Within r²SCAN, a film of ScAu on InGaP2(001) is found to have an interface energy of -0.16 J/m².

Ta2Si on Si(111), with segregated Er was studied in r²SCAN, where its interface energy equals 0.80 J/m².

Within r²SCAN, a film of PtGe on Ga2AsSb(001) is found to have an interface energy of 0.44 J/m².

Within r²SCAN, a film of ZrRu2 on AlGaN2(0001) is found to have an interface energy of 1.14 J/m².